DFT results

According to PET-OMAD-S (machine-learned potential), 15R-ZnS (R3m) (+1.6% biaxial strain in the (0001) plane) has an energy difference ΔE with respect to the unstrained lattice of 4.566 meV per atom and a direction-averaged in-plane stress σip (positive for tension) of 2.344 GPa. At the HISS+SOC level, monoclinic Pb4Se2STe (#8) (+2% uniaxial strain along [001], other dimensions held) shows an energy difference ΔE with respect to the unstrained lattice of 1.825 meV per atom and a uniaxial normal stress (compression negative) of 0.568 GPa. At the DFT-HSE06 level, In3GaAs3Sb (Pm) (+1.5% uniaxial strain along [001], other dimensions held) shows an energy difference ΔE with respect to the unstrained lattice of 2.044 meV per atom and a uniaxial normal stress (compression negative) of 1.506 GPa. According to DFT-r2SCAN, monoclinic hafnium zirconium sulfide Hf2ZrS6 (#8) (+1% uniaxial strain along [100]) has an energy difference ΔE with respect to the unstrained lattice of 0.666 meV per atom and a uniaxial normal stress (compression negative) of 0.943 GPa. According to r2SCAN+D3(BJ), pyrophyllite dehydroxylate (Al2Si4O11) (+1.5% uniaxial strain along [010], other dimensions held) has an energy difference ΔE with respect to the unstrained lattice of 1.867 meV per atom and a uniaxial normal stress (compression negative) of 3.158 GPa. At the DFT-r2SCAN level, tetragonal Mg5S4Te (#119) (+2.25% biaxial strain in the (001) plane, other dimensions held) shows an energy difference ΔE with respect to the unstrained lattice of 8.818 meV per atom and a direction-averaged in-plane stress σip (positive for tension) of 2.439 GPa. At the DFT-PBEsol level, monoclinic Pb3Sn3S2Se4 (#5) (-1% biaxial strain in the (010) plane) shows an energy difference ΔE with respect to the unstrained lattice of 1.759 meV per atom and a direction-averaged in-plane stress σip (positive for tension) of -1.085 GPa. At the PET-OMat-S (machine-learned potential) level, cubic strontium calcium oxide Sr3CaO4 (#221) (+1% uniaxial strain along [001]) shows an energy difference ΔE with respect to the unstrained lattice of 0.696 meV per atom and a uniaxial normal stress (compression negative) of 1.342 GPa. At the PET-MAD-S 1.6 (machine-learned potential) level, Cs2K2ZnP2 (R-3m) (+1.5% biaxial strain in the (11-20) plane, other dimensions held) shows an energy difference ΔE with respect to the unstrained lattice of 2.040 meV per atom and a direction-averaged in-plane stress σip (positive for tension) of 0.541 GPa. According to AM05, HfSiC2 (Pmc21) (-2.4% biaxial strain in the (001) plane) has an energy difference ΔE with respect to the unstrained lattice of 15.67 meV per atom and a direction-averaged in-plane stress σip (positive for tension) of -7.885 GPa. According to DFT-PBEsol, rhombohedral magnesium cadmium mercury telluride Mg2Cd2HgTe5 (#160) (-1.2% biaxial strain in the (0001) plane) has an energy difference ΔE with respect to the unstrained lattice of 2.135 meV per atom and a direction-averaged in-plane stress σip (positive for tension) of -0.848 GPa. According to PET-OMat-S+D3(BJ) (machine-learned potential), ceria (CeO2) (#225) (+1% biaxial strain in the (001) plane) has an energy difference ΔE with respect to the unstrained lattice of 3.110 meV per atom and a direction-averaged in-plane stress σip (positive for tension) of 3.718 GPa. At the DFT (LDA) level, tetragonal PbO (-1.5% biaxial strain in the (110) plane) shows an energy difference ΔE with respect to the unstrained lattice of 2.620 meV per atom and a direction-averaged in-plane stress σip (positive for tension) of -1.498 GPa. According to SCAN, hexagonal Ga2Rb2SiGe (#187) (+2% biaxial strain in the (0001) plane) has an energy difference ΔE with respect to the unstrained lattice of 8.568 meV per atom and a direction-averaged in-plane stress σip (positive for tension) of 2.290 GPa. According to DFT-r2SCAN, Mg3ZnO4 (Cmmm) (+3.6% biaxial strain in the (001) plane) has an energy difference ΔE with respect to the unstrained lattice of 27.16 meV per atom and a direction-averaged in-plane stress σip (positive for tension) of 12.55 GPa. According to MACE-MPA-0 (machine-learned potential), V2B3 (Cmcm) (-1% biaxial strain in the (001) plane) has an energy difference ΔE with respect to the unstrained lattice of 4.021 meV per atom and a direction-averaged in-plane stress σip (positive for tension) of -7.852 GPa.